Computed values

tungsten disulphide, lattice S atom given an initial recoil energy, 2H polytype, bonded to 3 W, 168-atom cell at 0 K, r2SCAN+rVV10 lattice, recoil about 3° off [11-20] and 47° from a bonded neighbour, impact parameter 0.2 Å to the S atom 3.2 Å ahead by r²SCAN molecular dynamics => peak kinetic energy of the most energetic secondary recoil for a primary recoil of 6.91 eV 1.0 eV, peak kinetic energy of the most energetic secondary recoil for a primary recoil of 9.95 eV 1.5 eV, peak kinetic energy of the most energetic secondary recoil for a primary recoil of 11.9 eV 1.6 eV, peak kinetic energy of the most energetic secondary recoil for a primary recoil of 14.3 eV 2.1 eV, peak kinetic energy of the most energetic secondary recoil for a primary recoil of 17.2 eV 3.1 eV, peak kinetic energy of the most energetic secondary recoil for a primary recoil of 20.6 eV 5.2 eV
Ge(100)(2×1)-Cl, one Cl atop each dimer atom, etch step (*Ge)GeCl3 + F(g) → *Ge• + GeCl3F(g) (F• breaking the last Ge-Ge back bond; once the site has reacted with 2 Cl2), 1.28 nm² surface cell by RPBE//r²SCAN+rVV10 (remark: r2SCAN+rVV10 missed its lab check on barriers; includes the strain of a crowded layer; no saddle was found; semilocal DFT tends to lower or remove radicals' barriers) => max_(i<j) (E_j − E_i) along the reaction path, including desorption 0.00 eV
Zn4SeS3 (P-43m), substitutional Bi impurity at the S site, atomically ordered alloy by G0W0 from r²SCAN + r²SCAN relaxation energies (remark: spin-orbit coupling matters here, and is left out; the host's gap may be too narrow; not converged with the cell's size; not checked against measurements) => (0/-) thermodynamic transition level above the valence band edge 1.86 eV
gaseous Ni(CH3C(O)O)Cp by PW6B95-D3(BJ)//ωB97X-D3(BJ) (remark: the singlet is spin-contaminated, so the true gap may be twice this) => spin-state splitting (singlet minus triplet) 23.4 kJ mol⁻¹
amorphous SiO2 surface at a coverage of 4.1 OH per nm², C atom (in C12H28HfO4; bonded to 3 H and C; one of 8 alike) of reacted Hf(OiPr)4 (split into C9H21HfO3 (on O) and C3H7O (on Si)), coverage = 0.34/nm2 by HSE06 ΔSCF on r²SCAN+rVV10 geometries (remark: not checked against measurements; one small patch, and a learned potential made the glass; the surface is metastable, as it has a lower form; other products may be lower) => core-level C 1s binding-energy shift (relative to C bonded to 3 H and C in gaseous Hf(OiPr)4) -0.12 eV
amorphous 1:2:1 indium-gallium-zinc oxide, O atom (bonded to 1 In, 1 Ga and 2 Zn; to 1 In, 1 Ga and 1 Zn without the defect; 2.88 Å from the defect) at an O vacancy with one H 3.3 Å away (charge -1; as H on metal; the missing O was bonded to 2 Ga and 1 Zn; the metals nearest to the vacant site are In at 1.5 Å, Ga at 1.8 Å, Zn at 2.1 Å, In at 3.2 Å and Ga at 3.3 Å) by r²SCAN (remark: not checked against measurements; a learned potential made the glass; metals trap two of the electrons, and in HSE06 such forms are almost never as stable as charge +1; without the cell's charged background, about 0.2 eV higher per unit of positive charge; with the core hole its sign may differ) => initial-state chemical shift of the O 1s binding energy from its mean in the defect-free film -0.33 eV, ΔE_B(O 1s, initial state) with respect to the same site in the defect-free cell 0.29 eV
MgZnSe2 (P-4m2), Pt on Zn's site, an ordered alloy by HSE06 => no-phonon line energy for hole trapping by the defect in charge state -1 1.79 eV, lattice relaxation energy for hole capture by the -1 charge state 0.90 eV, average phonon energy ⟨ħω⟩ for hole trapping at a defect of charge -1 16 meV, HR factor S, lower limit (h⁺ capture, charge state -1) 56.1, classical hole capture barrier (q = -1) 0.22 eV, vertical emission energy for radiative hole capture by the -1 state 0.89 eV
SiBCN (amorphous, 8 at% H, model formula Si28B24N54C8H10), reaction B-N + CH3OH → B-OCH3 + H-N of one molecule with one B-N bond, at one 1.45 Å bond picked for a low transition state, with the attacked B bonded to 3 N, and the leaving N to 1 H and 2 B at angles of 104° and 118° to the bond, before the molecule comes by r²SCAN+rVV10 (remark: the glass is a bond-switching model) => partial charge of the attacked boron from Bader analysis 2.28 e, AIM charge on the departing nitrogen atom -2.00 e